Formula  Space group  Case  Method  Remark  Result
hcp Ru(0001) / C2/m Al8Mo3(010) junction  -  bottom-up sequence, lattice matching 14:1 (surface cells), largest strain 2.4%, in-plane rotation of close-packed rows 9° per successive crystal  r2SCAN meta-GGA  this method missed its lab check; an idealized interface; it has moments that may be an artifact  work of adhesion between lower ruthenium and upper Al8Mo3 4.14 J/m²
monoclinic HfO2  P21/c  In on Hf's site, net spin 1 μB at charge 0 and 0 μB at charge -1  HSE06 hybrid DFT  the same atoms are lower as another defect  E(0/-) - E_VBM 0.59 eV; E_CBM - E(0/-) 5.13 eV
chlorine-terminated (100) surface of Si0.5Ge0.5 in the 2×1 reconstruction, each dimer atom singly capped, following adsorption of 6.5 oxygen atoms per square nanometer  -  removal of one surface atom as GeO(g), surface area of 1.23 nm² per cell  RPBE//r2SCAN+rVV10  not checked against measurements; a rebuilt layer, which a real surface needn't reach; an upper bound; one random arrangement of the alloy  E_rem, lowest value among the sites found, any ligands sourced from the surface 1.61 eV
AlCl2F(ads) → AlClF(ads) + Cl(ads) on Al-terminated Al3Ta(110)  -  -  rev-vdW-DF2  this method missed its lab check  Ea from the adsorbed reactant 0.64 eV; energy of the activated complex relative to the reactant in the gas phase -1.75 eV
Ti-doped m-ZrO2 (P21/c), 12.5 cat% Ti  -  lattice-matched to the polar phase's (111) plane under -2% biaxial strain, own minimum-energy orientation, cation disorder from a single Zr28Ti4O64 SQS  r2SCAN+rVV10  not checked against measurements; the monoclinic phase is strongly distorted  mean static dielectric constant at fixed strain 27.6; static out-of-plane κ at fixed strain, long axis ≈55° and twofold axis ≈55° from the film normal, normal within its acute angle 25.6; ε∞ (mean) 5.06; smallest principal value of εr^S (static) 17.5; intermediate principal static dielectric constant at constant strain 28.7; highest principal static relative permittivity at constant strain 36.6
gas-phase ligand-exchange reaction MoI4 + BH3 → MoHI3 + BH2I  -  -  collision-limit rate theory on ωB97M-V//ωB97X-D3(BJ)  not checked against measurements; no saddle was found, and the real rate may be far lower  log10 per-collision reaction probability (upper bound, 100 °C, high-pressure limit) -4.8; log10 per-collision reaction probability (upper bound, 200 °C, high-pressure limit) -3.3; log10 per-collision reaction probability (upper bound, 300 °C, high-pressure limit) -2.4; log10 per-collision reaction probability (upper bound, 400 °C, high-pressure limit) -1.7
NbCl5 adsorbed on bare TiN(100)  -  coverage 0.86 per nm², intact  r2SCAN+rVV10  this method missed its lab check  energy of adsorption, negative when adsorption is favorable -5.25 eV
zinc-blende AlAs  F-43m  P on Al's site, neutral  r2SCAN meta-GGA  -  distance between P and its 4 nearest As neighbours 2.53 angstrom; spring constant along the P–As axis for each of the 4 nearest As atoms 2.7 eV/Å²
Cl on O's site in amorphous In-Ga-Zn oxide (In:Ga:Zn = 2:1:2)  -  at an O site originally bonded to Zn at 1.88 Å, Ga at 2.07 Å, In at 2.16 Å, In at 2.34 Å  HISS  a learned potential made the glass; not checked against measurements; one site in one model  reaction energy Er for occupying the vacant O site from ½Cl2 (charge state going from 0 to +1, electron chemical potential at the CBM, negative if downhill) -1.75 eV; reaction energy Er for occupying the vacant O site from ½Cl2 (charge state going from +2 to +1, electron chemical potential at the CBM, negative if downhill) -1.42 eV
a free-standing (101) film of 6 cation layers cut from tetragonal (P42/nmc) HfO2  -  indexed on a 3.6 × 3.6 × 5.2 Å cell, bare, doped with 2 Lu for Hf and 1 O vacancy per 45 Å² cell, dopants in the middle layers  LDA on r2SCAN+rVV10 geometries  not checked against measurements; includes the doped film's leaving its phase  solution energy (taking up bixbyite Lu2O3 and giving off monoclinic HfO2) -0.344 eV per Lu; absolute change on doping in the vacuum-level difference between the two faces 0.21 eV
HfSiO4 with an amorphous structure  -  one Ar atom, at one supercell's bottleneck, ringed by 3 Hf, 4 Si and 7 O atoms and centred 1.96 Å from the nearest atom of the empty host, with a closest Ar–O contact of 2.47 Å  r2SCAN+rVV10  a learned potential made the glass; bonds of the glass change  length of the activated jump 3.3 angstrom; largest shift in position of a glass atom from before to after the hop 1.0 angstrom; activation energy for that single hop out of the shallower well (coarser computational settings) 0.37 eV; ETS − E(deeper site) for that single hop at coarser settings 1.02 eV
asymmetric 55.9° tilt grain boundary about [110], (-1 1 11)/(-7 7 5) in bcc Mo  -  -  r2SCAN meta-GGA  not checked against measurements  grain-boundary energy γGB 2.1 J/m²